Calculations on CHA-type SiO2 with 0 CF2 bridges with PBE-D3 yield a stiffness under even strain of 55.6 GPa, a static permittivity of 2.90 and a binding of H2O of 27.0 kJ/mol.